Simulation summary

formula	system	theory	remark	result
P21/c monoclinic phase of HfO2 with Al dopants at 18.8% of cation sites and charge-neutralizing O vacancies at 4.69% of sites	0 GPa, Hf26Al6O61 quasirandom supercell, single configuration	r²SCAN+rVV10	-	ECN of Al 5.0; average first-shell bond length of Al 1.891 Å; ECN of Hf 6.4; average first-shell bond length of Hf 2.108 Å; ECN of O 3.1; average first-shell bond length of O 2.058 Å
tetragonal (P42/nmc) ZrO2 with Al on 6.25% of the cation sites, Ge on 3.12% of the cation sites and compensating vacancies on 1.56% of the O sites	stress-free, one quasi-random Zr29Al2GeO63 cell	r²SCAN+rVV10	-	ECN of Al 4.4; average first-shell bond length of Al 1.829 Å; ECN of Zr 6.5; average first-shell bond length of Zr 2.143 Å; ECN of Ge 4.0; average first-shell bond length of Ge 1.780 Å
Li+V co-substituted rocksalt AlN (cation-site fractions: 4.17% Li, 4.17% V)	0 GPa, Al44Li2V2N48 quasirandom supercell, single configuration	r²SCAN+rVV10	-	ECN of Al 5.9; average first-shell bond length of Al 2.015 Å; ECN of V 5.1; average first-shell bond length of V 1.945 Å; ECN of Li 5.9; average first-shell bond length of Li 2.108 Å
wurtzite AlN with Ca on 8.33% of the cation sites and Ti on 8.33% of the cation sites	(0001) film at +1% biaxial strain, one quasi-random Al40Ca4Ti4N48 cell	r²SCAN+rVV10	-	ECN of Al 3.9; average first-shell bond length of Al 1.904 Å; ECN of Ca 4.0; average first-shell bond length of Ca 2.252 Å; ECN of Ti 4.0; average first-shell bond length of Ti 1.945 Å
rs-AlN with 33.3 cation% Sc	0 GPa, Al32Sc16N48 quasirandom supercell, single configuration	r²SCAN+rVV10	-	ECN of Al 5.9; average first-shell bond length of Al 2.068 Å; ECN of Sc 5.9; average first-shell bond length of Sc 2.161 Å; ECN of N 5.8; average first-shell bond length of N 2.095 Å
polar orthorhombic (space group No. 29) ZrO2 co-substituted with Al (6.25% of cation sites) and Ga (6.25% of cation sites) plus compensating O-site vacancies (3.12% of O sites)	0 GPa, Zr28Al2Ga2O62 quasirandom supercell, single configuration	r²SCAN+rVV10	the polar phase is strongly distorted	ECN of Al 4.9; average first-shell bond length of Al 1.886 Å; ECN of Zr 6.3; average first-shell bond length of Zr 2.127 Å; ECN of Ga 5.3; average first-shell bond length of Ga 1.963 Å
antipolar orthorhombic (Pbca) HfO2 with Al on 12.5% of the cation sites and compensating vacancies on 3.12% of the O sites, with the dopants filling adjacent cation planes in turn, normal to the polar phase's c axis	Hf28Al4O62 periodic cell, no epitaxial constraint, relaxed lattice	r²SCAN+rVV10	-	ECN of Al 5.2; average first-shell bond length of Al 1.918 Å; ECN of Hf 6.7; average first-shell bond length of Hf 2.125 Å; ECN of O 3.3; average first-shell bond length of O 2.093 Å
wurtzite Al0.67Sc0.33N with Gd on 8.33% of the cation sites	stress-free, one quasi-random Al28Sc16Gd4N48 cell	r²SCAN+rVV10	-	ECN of Al 4.0; average first-shell bond length of Al 1.916 Å; ECN of Sc 4.0; average first-shell bond length of Sc 2.088 Å; ECN of Gd 4.1; average first-shell bond length of Gd 2.243 Å
HfO2 (polar orthorhombic Pca2₁) doped with Al on 6.25% of the cation sublattice and charge-balanced by vacancies on 1.56% of O sites	in-plane cell vectors of the polar phase's (001) plane scaled by -3% biaxial strain, own orientation of lowest energy, one special quasi-random Hf30Al2O63 cell	r²SCAN+rVV10	-	ECN of Al 5.1; average first-shell bond length of Al 1.906 Å; ECN of Hf 6.6; average first-shell bond length of Hf 2.115 Å; ECN of O 3.3; average first-shell bond length of O 2.099 Å
wurtzite Al0.83Sc0.17N doped with O (6.25% of anion sites), charge-compensated by cation vacancies (2.08% of cation sites)	0 GPa, Al39Sc8N45O3 quasirandom supercell, single configuration	r²SCAN+rVV10	-	ECN of Al 4.0; average first-shell bond length of Al 1.892 Å; ECN of Sc 4.0; average first-shell bond length of Sc 2.061 Å; ECN of N 3.8; average first-shell bond length of N 1.913 Å
wurtzite AlN doped with 16.7% Sc on the cation sites	(0001) film, +2% biaxial strain, one Al40Sc8N48 SQS	r²SCAN+rVV10	-	ECN of Al 4.0; average first-shell bond length of Al 1.914 Å; ECN of Sc 4.0; average first-shell bond length of Sc 2.085 Å; ECN of N 3.9; average first-shell bond length of N 1.932 Å
AlN (wurtzite), Zn content 16.7% and Zr content 16.7% of cation sites	(0001) film, -2% biaxial strain, one Al32Zn8Zr8N48 SQS	r²SCAN+rVV10	-	ECN of Al 4.0; average first-shell bond length of Al 1.883 Å; ECN of Zn 3.9; average first-shell bond length of Zn 2.019 Å; ECN of Zr 3.9; average first-shell bond length of Zr 2.049 Å